Calculated properties

crystal & symmetry & system & method & result \\
\hline
Ga4Ir2Sc & R-3m & - & r2SCAN & E_form -0.68 eV atom⁻¹ \\
Ti2ZrSc3N6 & C2/m & - & r2SCAN & 3d-projected local density of states at the Fermi level per eV per scandium atom 0.26; 4d-projected local density of states at the Fermi level per eV per zirconium atom 0.41; 3d-projected local density of states at the Fermi level per eV per titanium atom 0.97; 2p-projected local density of states at the Fermi level per eV per nitrogen atom 0.094 \\
RhFe4Zr5 & P4/mmm & - & r2SCAN & CIELAB lightness L* 76; color coordinate a* 1; yellowness (b*) 1; CIE 1976 a,b chroma 2 \\
Hf3Pt3Sb4 & I-43d & - & r2SCAN & electron density-of-states effective mass 0.98 m₀; effective density of states at the conduction band edge at room temperature 2.4e+19 per cm³; energy separation between the two lowest conduction bands 0.00 eV; effective mass of holes 1.4 m₀; hole density-of-states effective mass 10 m₀; hole effective density of states (Nv) at room temperature 7.9e+20 per cm³ \\
PtNbSi & Pnma & - & r2SCAN & mean net atomic charge of Nb from Bader analysis 1.21 e; mean net atomic charge of Pt from Bader analysis -1.58 e; mean net atomic charge of Si from Bader analysis 0.37 e \\
SnPd4Ti & C2/m & - & r2SCAN & DOS at the Fermi level (SOC included) 0.52 per eV per atom \\
YHf2Zn6 & P6/mmm & - & r2SCAN & elastic constant C11 213 GPa; elastic constant C12 48.7 GPa; elastic constant C13 69.0 GPa; elastic constant C33 146 GPa; elastic constant C44 67.4 GPa \\
TbBr3 & P6_3/mmc & - & r2SCAN+rVV10 shifted to the HSE06 gap & static refractive index n(0) 1.81; electronic part of the relative permittivity (ε_el) 3.29; refractive index n (λ = 589 nm) 1.86; birefringence in the long-wavelength limit 0.162; Δn at 589 nm 0.187; V-number 26 \\
alpha-SnF2 & C2/c & - & r2SCAN & energy separation between the two highest valence bands 0.33 eV \\
CoNa2KO4 & I-42m & - & r2SCAN+U & Bader volume averaged over K sites 18.7 Å3; Bader volume averaged over Na sites 9.0 Å3; Bader volume averaged over Co sites 8.7 Å3; Bader volume averaged over O sites 17.8 Å3 \\
SnRh5 & C2/m & Sn-119 Mossbauer data & r2SCAN & Sn isomer shift δ (vs. CaSnO3 or SnO2) 1.24 mm/s; quadrupole splitting ΔE_Q of Sn 0.22 mm/s; V_zz(Sn) -2.68 ×10²¹ V/m²; η of the EFG at Sn 0.26 \\
Y8C3Se3S & R-3m & - & r2SCAN & mean net atomic charge of Y from Bader analysis 1.70 e; mean net atomic charge of C from Bader analysis -2.49 e; mean net atomic charge of Se from Bader analysis -1.50 e; mean net atomic charge of S from Bader analysis -1.58 e \\